Calculated properties

Within HSE06 hybrid DFT, Sn on Si's site next to interstitial N in diamond cubic Si [Fd-3m] (charge 0, spin 1/2, about Cs symmetry, nucleus: Si with 4 Si at 2.29 to 2.36 Å, 2.29 Å from the atom with the most spin, mean of 2 alike) (remark: sensitive to the k-mesh; the isotropic part lacks core polarization) is found to have a weakest principal silicon-29 hyperfine coupling of -12.2 MHz, a middle principal silicon-29 HFC value by magnitude of -13.2 MHz and a largest-magnitude principal component of A(²⁹Si) of -16.7 MHz.